[r²SCAN on HSE06 geometries] baddeleyite-type hafnium oxide, W dopant on a Hf site adjacent to an Y dopant on a Hf site, charge 0, spin 1/2, about C1 symmetry, nucleus: O with 1 W at 1.93 Å and 2 Hf at 2.16 to 2.17 Å, 1.93 Å from the atom with the most spin: atomic spin population (Voronoi partitioning) = 0.029 electrons
[r²SCAN on HSE06 geometries] Si (silicon), substitutional Sn atom adjacent to a Cr interstitial, charge +1, spin 5/2, about C2v symmetry, nucleus: Si with 3 Si at 2.32 to 2.39 Å, 1 Cr at 2.51 Å and 1 Sn at 2.61 Å, 2.51 Å from the atom with the most spin, mean of 2 alike: atomic spin population (Voronoi partitioning) = 0.108 electrons
[HSE06] 3C-silicon carbide (space group F-43m), Si antisite on the C site, 3C polytype, charge +1, spin 1/2, about Cs symmetry, nucleus: Si with 3 C at 1.86 to 1.88 Å and 1 Si at 2.16 Å, 2.16 Å from the atom with the most spin, mean of 2 alike: atomic spin population (Voronoi partitioning) = 0.017 electrons, PAW-sphere s spin population of the atom = -0.001 electrons, atomic p spin population ρ_p (PAW sphere) = 0.006 electrons, d-orbital spin population in the atom's PAW sphere = 0.005 electrons
[PBEsol on HSE06 geometries] ordered Hf0.5Zr0.5O2 (space group Pc), Si dopant on a Hf site adjacent to interstitial O, polar orthorhombic phase, Hf and Zr in alternate (001) planes, charge +1, spin 1/2, about C1 symmetry, nucleus: Si with 6 O at 1.73 to 1.88 Å, part of the defect, 1.83 Å from the atom with the most spin (remark: this charge is never the stable one): atomic spin population (Voronoi partitioning) = -0.004 electrons